With r2SCAN meta-GGA, we obtain for monoclinic (P21/c) HfO2 with Gd on 12.5% of the cation sites, Ge on 6.25% of the cation sites and compensating vacancies on 3.12% of the O sites (stress-free, one quasi-random Hf26Gd4Ge2O62 cell) (remark: not checked against measurements; a more distorted form of the stress-free monoclinic phase is lower) an energy relative to the polar Pca21 phase of -13.6 meV per formula unit.

With DFT-LDA, we obtain for monoclinic ZrO<sub>2</sub> of space group P21/c doped with Gd (6.25% of cation sites) and Sc (6.25% of cation sites), compensated by vacancies on 3.12% of O sites (fully relaxed, single Zr<sub>28</sub>Gd<sub>2</sub>Sc<sub>2</sub>O<sub>62</sub> SQS) (remark: not checked against measurements; a more distorted form of the stress-free polar phase is lower) an energy relative to the polar Pca21 phase of -25.7 meV per formula unit.